Simulation summary

BiMn(BO3)2 (P-1), at 300 K by r2SCAN+U -> median mean free path of heat carriers 14 nm, v<sub>median</sub> of heat-carrying phonons 2.6 km s⁻¹, thermal-conductivity-weighted median phonon lifetime 5.9 ps
Y<sub>3</sub>BiO<sub>7</sub> (Cmcm), at 300 K by r²SCAN -> median mean free path of heat carriers 27 nm, v<sub>median</sub> of heat-carrying phonons 3.2 km s⁻¹, thermal-conductivity-weighted median phonon lifetime 7.0 ps
Mg<sub>14</sub>CoVO<sub>16</sub> (P4/mmm), at 600 K by r2SCAN+U -> median mean free path of heat carriers 70 nm, v<sub>median</sub> of heat-carrying phonons 5.9 km s⁻¹, thermal-conductivity-weighted median phonon lifetime 13 ps
AgNiF<sub>3</sub> (Cmcm), at 300 K by r2SCAN+U -> median mean free path of heat carriers 4.6 nm, v<sub>median</sub> of heat-carrying phonons 2.0 km s⁻¹, thermal-conductivity-weighted median phonon lifetime 2.3 ps
BaZnCr<sub>2</sub>O<sub>8</sub> (R-3), at 600 K by r²SCAN -> median mean free path of heat carriers 5.2 nm, v<sub>median</sub> of heat-carrying phonons 2.2 km s⁻¹, thermal-conductivity-weighted median phonon lifetime 1.8 ps
BaSrZnS<sub>3</sub> (Pnma), at 300 K by r2SCAN+rVV10 -> median mean free path of heat carriers 28 nm, v<sub>median</sub> of heat-carrying phonons 2.4 km s⁻¹, thermal-conductivity-weighted median phonon lifetime 12 ps
AgCuIn<sub>2</sub>Te<sub>4</sub> (I-42m), at 300 K by r2SCAN+rVV10 -> median mean free path of heat carriers 110 nm, v<sub>median</sub> of heat-carrying phonons 1.7 km s⁻¹, thermal-conductivity-weighted median phonon lifetime 50 ps
SrCaMgSbP (Cmc2<sub>1</sub>), at 600 K by r2SCAN+rVV10 -> median mean free path of heat carriers 18 nm, v<sub>median</sub> of heat-carrying phonons 2.3 km s⁻¹, thermal-conductivity-weighted median phonon lifetime 7.4 ps
SnSi<sub>2</sub>S<sub>6</sub> (C2/c), at 600 K by r²SCAN -> median mean free path of heat carriers 24 nm, v<sub>median</sub> of heat-carrying phonons 2.4 km s⁻¹, thermal-conductivity-weighted median phonon lifetime 9.1 ps
MgSnN2 (Pna21), at 600 K by r²SCAN -> median mean free path of heat carriers 160 nm, v<sub>median</sub> of heat-carrying phonons 3.3 km s⁻¹, thermal-conductivity-weighted median phonon lifetime 41 ps
YAlWO<sub>6</sub> (P-31c), at 300 K by r²SCAN -> median mean free path of heat carriers 35 nm, v<sub>median</sub> of heat-carrying phonons 3.1 km s⁻¹, thermal-conductivity-weighted median phonon lifetime 9.5 ps
KP<sub>4</sub>N<sub>7</sub> (Pnma), at 600 K by r²SCAN -> median mean free path of heat carriers 9.7 nm, v<sub>median</sub> of heat-carrying phonons 3.7 km s⁻¹, thermal-conductivity-weighted median phonon lifetime 2.7 ps
BaPtF (R-3m), at 600 K by r²SCAN -> median mean free path of heat carriers 17 nm, v<sub>median</sub> of heat-carrying phonons 1.8 km s⁻¹, thermal-conductivity-weighted median phonon lifetime 10 ps
BaSrMgSi<sub>2</sub>O<sub>7</sub> (P2<sub>1</sub>), at 600 K by r²SCAN -> median mean free path of heat carriers 10 nm, v<sub>median</sub> of heat-carrying phonons 2.8 km s⁻¹, thermal-conductivity-weighted median phonon lifetime 4.0 ps
In<sub>3</sub>AsSe<sub>3</sub> (Pmn2<sub>1</sub>), at 600 K by r2SCAN+rVV10 -> median mean free path of heat carriers 8.4 nm, v<sub>median</sub> of heat-carrying phonons 1.4 km s⁻¹, thermal-conductivity-weighted median phonon lifetime 7.1 ps
InRhF<sub>6</sub> (R-3), at 600 K by r²SCAN -> median mean free path of heat carriers 14 nm, v<sub>median</sub> of heat-carrying phonons 3.0 km s⁻¹, thermal-conductivity-weighted median phonon lifetime 4.5 ps